the gas-phase abstraction AlF3 + CH3 → AlF2 + CH3F | ωB97X-D3(BJ) | activation entropy at 298 K and 1 bar (from separated reactants, doublet path): -117.3 J/(mol K) | zero-point contribution to the activation enthalpy (from separated reactants, doublet path): 14.3 kJ/mol
gas-phase oxygen transfer Ir(MeCp) + N2O → IrO(MeCp) + N2 | ωB97X-D3(BJ) | activation entropy at 298 K and 1 bar (from separated reactants, triplet path): -154.6 J/(mol K) | zero-point contribution to the activation enthalpy (from separated reactants, triplet path): -4.1 kJ/mol
gas-phase conversion of WCl5 to W(SiH3)Cl4 via silylation by Si2H6 with release of SiH3Cl | ωB97X-D3(BJ) | activation entropy at 298 K and 1 bar (from separated reactants, doublet path): -173.3 J/(mol K) | zero-point contribution to the activation enthalpy (from separated reactants, doublet path): 7.1 kJ/mol
gas-phase silylation Mo(CH2CHCH2)Cp(CO)2 + Si2H6 → Mo(SiH3)Cp(CO)2 + SiH3CH2CHCH2 | ωB97X-D3(BJ) | activation entropy at 298 K and 1 bar (from separated reactants, singlet path): -183.1 J/(mol K) | zero-point contribution to the activation enthalpy (from separated reactants, singlet path): 7.8 kJ/mol